We ran PBEsol ΔSCF on r²SCAN+rVV10 geometries on a surface Ti atom (bonded to 6 O; 1.5 Å below the adsorbate-free surface's top heavy atom; Ti-O 1.83 to 2.18 Å) beside intact adsorbed ZrCl4 on OH-terminated anatase TiO$_2$(001) (4.7 terminal OH nm⁻²) (surface coverage 0.78 nm⁻²) (remark: its lab check passed, but had no case like this; the real surface's full reconstruction is left out; less sure, as electrons probably drifted into a level that the hole pulls down; less sure for a transition metal in a compound) and found that its Ti 2p3/2 BE shift from the substrate signal is -0.02 eV.
We ran PBEsol ΔSCF on r²SCAN+rVV10 geometries on a surface Ti atom (bonded to 5 N, and to O of the adsorbate; 0.2 Å above the adsorbate-free surface's top heavy atom) beside intact adsorbed HCHO on bare TiN(100) (coverage 0.86 per nm²) (remark: its lab check passed, but had no case like this) and found that its Ti 2p3/2 BE shift from the substrate signal is 0.61 eV.
We ran r²SCAN ΔSCF on r²SCAN+rVV10 geometries on a Ti atom (in C6H18N3Ti; bonded to 3 N and H, and to 2 Si of the surface) of reacted TiCp(NMe2)3 (split into C6H18N3Ti (on Si and Ti) and C5H5 (on Ti)) on pristine C54 TiSi$_2$(001) (surface coverage 0.64 nm⁻²) (remark: not checked against measurements; the thin slab distorts; the surface is metastable, as it has a lower form; other products may be lower; less sure for a transition metal in a compound) and found that its core-level Ti 2p3/2 binding-energy shift (relative to Ti bonded to 3 N and 5 C in gaseous TiCp(NMe2)3, after adding the adsorbate-free surface's work function) is -2.46 eV, its initial-state part of the Ti 2p3/2 shift (relative to Ti bonded to 3 N and 5 C in gaseous TiCp(NMe2)3, after adding the adsorbate-free surface's work function) is 0.49 eV and its final-state (screening) part of the Ti 2p3/2 shift (relative to Ti bonded to 3 N and 5 C in gaseous TiCp(NMe2)3, after adding the adsorbate-free surface's work function) is -2.95 eV.